MoReS<sub>3</sub>Te (space group Pm), neutral Mo self-interstitial, 24-atom supercell by r2SCAN+SOC -> density of states within about 0.4 eV of the Fermi energy 0.472 states/eV per atom
MgPt<sub>8</sub> intermetallic (space group I4/mmm) by r²SCAN -> mean atomic volume 15.2 Å3/atom
BaOSb<sub>2</sub>Sr<sub>3</sub> (space group I4mm), Cl-for-O substitution, 1 out of 5 by r2SCAN+D3(BJ) -> ΔE<sub>sub</sub> 2.76 eV
L12 Pd<sub>3</sub>Sn, Mg-for-Sn substitution, 1 out of 8 by LDA (VWN) -> largest atomic spin magnetic moment 0.000 Bohr magnetons
Hg2Zn2STe3 (space group Cm), (010) surface, 4.3 Å film by HSE12 -> calculated energy gap 3.14 eV
calcium bismuth oxide Ca<sub>3</sub>BiO<sub>6</sub> (space group R-3), neutral Bi vacancy (site 2 of 2), vs. pure elements, 40 atoms/cell by r²SCAN (remark: doubtful: two programs disagree under PBEsol) -> formation energy 4.25 eV
BaMg<sub>2</sub>S<sub>2</sub>Te (space group Immm) by HSE06 -> calculated energy gap 1.91 eV
CsIO<sub>6</sub>Ti (space group P312) by GGA-PBEsol -> calculated energy gap 1.88 eV
wurtzite MgTe (space group P6<sub>3</sub>mc), As-for-Mg substitution, 1 out of 18 by M08-HX -> calculated largest spacing between adjacent energy levels near the Fermi level 3.426 eV, calculated occupied-unoccupied gap 3.426 eV, cell spin magnetic moment 1 Bohr magnetons, largest atomic spin magnetic moment 0.396 Bohr magnetons [experimental value: undoped MgTe (β, wurtzite, P63mc): band gap = 3.49 eV (direct)]
lead cadmium sulfide PbCd<sub>3</sub>S<sub>4</sub> (space group Cm), (010) slab, 10.5 Å thin film by r²SCAN -> surface energy 0.36 J/m2
A15 Mo<sub>3</sub>Si, Cu-for-Si substitution, 1 out of 8 by LDA -> density of states within about 0.4 eV of the Fermi energy 0.481 states/eV per atom
hexagonal close-packed Ru, Ir on a lattice site, 1 out of 36 by r²SCAN -> unit cell dimension a 2.704 Å, c-axis length 4.265 Å, mean dopant–neighbour distance over the 12 closest atoms 2.682 Å, lattice volume change on a per-atom basis 0.139 %
stannite Cu2HgSiTe4 (space group I-42m), Mn substituting for Si, 1 in 4 by r²SCAN -> ΔE<sub>sub</sub> -0.43 eV
lanthanum scandium nickel sulfide LaScNiS<sub>3</sub> (space group P2<sub>1</sub>/m) by PBE0 -> calculated largest spacing between adjacent energy levels near the Fermi level 0.470 eV, calculated occupied-unoccupied gap 0.470 eV
stannite Cu<sub>2</sub>GeHgS<sub>4</sub>, Pb-for-Cu substitution, 1 out of 8 by N12 (remark: doubtful: it includes the strain energy of another functional's geometry) -> ΔE<sub>sub</sub> 1.64 eV
Pt<sub>2</sub>Pd<sub>3</sub>Cu intermetallic (space group P4/mmm), neutral Pt vacancy, vs. pure elements, 54 atoms/cell by r²SCAN -> formation energy 1.32 eV